Calculated properties

With HSE06+BSE, we obtain for C10H6B2F4N4 (C2/m, monoclinic) an Eb (lowest direct exciton) of 1.539 eV, an EX (lowest bright state) of 3.492 eV and a n(589 nm) with excitonic effects of 1.806.